Simulation summary

crystal & symmetry & case & method & remark & specific surface energy [J/m^2] \\
\hline
ScCoSi & Pnma & (101) surface & r²SCAN & - & 1.58 \\
tetragonal ordered TiGa$_{0.5}$Al$_{0.5}$ & P4/mmm, tetragonal & (100) surface plane & r²SCAN & - & 1.70 \\
La2Ir2Ga & C2/c & (001) surface & r²SCAN & - & 1.14 \\
orthorhombic Ag$_2$S$_3$ & Fdd2, orthorhombic & (131) surface plane & r2SCAN+rVV10 & - & 0.39 \\
Li15CuTa16O48 & P-1 & (01-1) surface & r²SCAN & perhaps lowered by a distortion & 1.03 \\
tetragonal Ta$_4$N$_5$ & I4/m, tetragonal & (130) surface plane & r²SCAN & - & 1.57 \\
monoclinic Mg$_2$MnNb$_2$O$_8$ & C2/c, monoclinic & (100) surface plane & r2SCAN+U & - & 1.07 \\
tetragonal Ti$_2$RhAl & I4/mmm, tetragonal & (001) surface plane & r²SCAN & - & 2.19 \\
tetragonal Ni$_4$AuAl$_3$ & P4/mmm, tetragonal & (001) surface plane, nonmagnetic calculation & r²SCAN & - & 1.92 \\
rhombohedral LuScN$_2$ & R$\bar{3}$m, rhombohedral & (10$\bar{1}$4) surface plane & r²SCAN & - & 1.32 \\
Cu5S4 & P3m1 & (11-20) surface & r²SCAN & perhaps lowered by a distortion & 0.36 \\
Ba2V3O9 & P21 & (110) surface & r2SCAN+U+rVV10 & may be polar & 0.84 \\